Simulation summary

V3NbTa4C4 [No. 156], neutral Ta vacancy (site 3 of 4), 48-atom cell, μi = μi(pure element) by vdW-DF2 (remark: doubtful: it includes the strain energy of another functional's geometry) -> ΔEf 3.57 eV
AlIn3P3As [No. 8], neutral As vacancy (site 2 of 2), 32-atom cell, μi = μi(pure element) by PET-OMat-S (machine-learned potential) -> ΔEf 2.70 eV
In7AlAs5Sb3 [Pm], neutral In interstitial, 32-atom cell, from the pure elements by MACE-MPA-0 (machine-learned potential) -> ΔEf 2.07 eV
Hf2SeTe3 [P-3m1], neutral Li interstitial, 36-atom cell, from the pure elements by SCAN+rVV10 -> ΔEf -1.44 eV
Ga2IrZr [No. 63], neutral B in an interstitial position, 32-atom cell, μi = μi(pure element) by SG4 (remark: doubtful: it includes the strain energy of another functional's geometry) -> ΔEf 1.31 eV
ordered In0.5Al0.5Sb [No. 115], neutral In vacancy, 32-atom cell, μi = μi(pure element) by r2SCAN (remark: doubtful) -> ΔEf 2.65 eV
Al4V2Y [No. 139], neutral vanadium vacancy, 28-atom cell, μi = μi(pure element) by PBEsol (remark: doubtful) -> ΔEf 2.63 eV
Ru4Al3B2 [P4/mmm], neutral C interstitial, 36-atom cell, from the pure elements by PET-OMAD-S (machine-learned potential) -> ΔEf 2.51 eV
Nb2Zr2C3 [No. 166], neutral Zr vacancy, 28-atom cell, μi = μi(pure element) by r2SCAN+SOC -> ΔEf 3.69 eV
HfTi4Se5Te5 [P3m1], neutral Se vacancy (site 1 of 5), 45-atom cell, from the pure elements by r2SCAN+D3(BJ) -> ΔEf 3.00 eV
PtSeTe [No. 11], neutral Pt vacancy, 24-atom cell, μi = μi(pure element) by PET-OMat-S (machine-learned potential) -> ΔEf 2.33 eV
AgIn4 [I4/mmm], neutral Ag vacancy, 25-atom cell, Ag-rich by LDA (remark: doubtful: it includes the strain energy of another functional's geometry) -> ΔEf 0.18 eV
In2CuMnS4 [I-42m], neutral S vacancy, 32-atom cell, from the pure elements by HSE06 (remark: doubtful: it includes the strain energy of another functional's geometry) -> ΔEf 0.36 eV
AlMo3W2N6 [No. 156], neutral W vacancy (site 1 of 2), 48-atom cell, μi = μi(pure element) by HSE06 (remark: doubtful: it includes the strain energy of another functional's geometry) -> ΔEf 0.07 eV
HgFr2F6 [No. 225], neutral F vacancy, 36-atom cell, μi = μi(pure element) by PBEsol -> ΔEf 0.56 eV
VTaHfC2 [No. 160], neutral Hf vacancy, 35-atom cell, μi = μi(pure element) by HSE06 (remark: doubtful: it includes the strain energy of another functional's geometry) -> ΔEf 5.55 eV